AlZnNSe in R3m, rhombohedral / DFT (PBEsol) / modulus of rigidity (Hill average) 49.50 GPa / E$_{VRH}$ 129.1 GPa / elastic tensor component C$_{11}$ 189.7 GPa / elastic tensor component C$_{12}$ 65.88 GPa / elastic tensor component C$_{13}$ 61.68 GPa / elastic tensor component C$_{33}$ 233.5 GPa
cubic double perovskite NbAlSr$_{2}$O$_{6}$, -3% biaxial strain parallel to (001) / LAK / calculated minimum direct energy gap 3.611 eV